We ran DFT (r2SCAN) on the PrB2C2 (112) surface (P4/mbm, #127) and found that its surface energy σ is 1.8 J m⁻².
When the (10-11) surface of Ti16Ru15Sb (R3m) is calculated with DFT (r2SCAN), the surface energy σ is 2.5 J m⁻².
When the CdBe4Te5 (100) surface (P21, #4) is calculated with r2SCAN+rVV10, the surface energy σ is 0.5 J m⁻².
We ran r2SCAN+rVV10 on the SnGe2S6 (010) surface (Fdd2, #43) (remark: perhaps lowered by a distortion) and found that its surface energy σ is 0.4 J m⁻².
When the (0001) surface of Zr2GaC (P63/mmc) is calculated with DFT (r2SCAN), the surface energy σ is 2.0 J m⁻².
We ran DFT (r2SCAN) on the Zr2Zn3 (110) surface (I4/mmm, #139) and found that its surface energy σ is 1.5 J m⁻².
We ran r2SCAN+rVV10 on the Rh2Pd6ZnIn7 (111) surface (Fd-3m, #227) and found that its surface energy σ is 1.5 J m⁻².
When the Mo2AlB2 (210) surface (P4/mbm, #127) is calculated with DFT (r2SCAN), the surface energy σ is 2.6 J m⁻².
When the (100) surface of Ac4AsP3 (Pm-3m) is calculated with DFT (r2SCAN), the surface energy σ is 0.6 J m⁻².
We ran DFT (r2SCAN) on the (107) surface of FeCu2Al2 (I4/mmm) and found that its surface energy σ is 1.9 J m⁻².
When the Ag2CuSbS4 (110) surface (I-42m, #121) is calculated with DFT (r2SCAN), the surface energy σ is 0.3 J m⁻².
When the LaBiO3 (121) surface (Pnma, #62) is calculated with DFT (r2SCAN) (remark: perhaps lowered by a distortion), the surface energy σ is 0.4 J m⁻².